{"compound": "P-6m2 WN(0001) on Pnna BiTaO4(010)", "method": "r2SCAN+rVV10 with HSE06 band edges", "remark": "this method failed a lab check: a barrier's change between two metals on one substrate", "electron barrier [eV]": 1.96, "hole barrier [eV]": 2.25}
{"compound": "MnSb(10-10) (P63/mmc) grown on Hf5Al3N(10-10) (P63/mcm)", "method": "r2SCAN+rVV10", "work of separation [J/m²]": 2.33, "shortest distance across [Å]": 2.65, "contact potential [eV]": -0.01}
{"compound": "HoHg(100) (Pm-3m) grown on BaTiF6(10-10) (R-3m)", "method": "r2SCAN+rVV10", "shortest distance across [Å]": 2.17, "interface dipole [eV]": -1.07}
{"compound": "I4/mmm HfH2(101) on P-1 CaGe2O5(100)", "method": "r2SCAN+rVV10", "shortest distance across [Å]": 2.09, "interface dipole [eV]": -1.86}